Simulation summary

formula, space group, case, functional, electron affinity [eV], lab value
titanium dioxide, "P6222, no. 180", "(10-11) face, 3.9 Å film", GGA-PBE, 4.79, "TiO2 (phase not stated): electron affinity 4.2 eV (approximate, solar cell photoanode)"
ZnK4P2, "R-3m, no. 166", "(11-20) face, 5.7 Å film", GGA-PBE, 1.56, -
AlGaO3, "R3c, no. 161", "(11-20) face, 7.4 Å film", PBEsol+D3, 4.97, -
NbCuO3, "C2/m, no. 12", "(100) face, 10.2 Å film", HSE, 3.74, -